DFT results

V$_3$Os$_4$Si (space group Im-3m, cubic) by r²SCAN -> formation energy -0.35 eV per atom
Hf$_3$ZrTiZn$_4$ (space group I4mm, tetragonal), no spin by r²SCAN -> formation energy -0.23 eV per atom
vanthoffite (Na$_6$Mg(SO$_4$)$_4$) by r²SCAN+rVV10 -> formation energy -2.06 eV per atom
TiV4C4 (space group I4/m) by GGA-PBEsol -> formation energy -0.67 eV per atom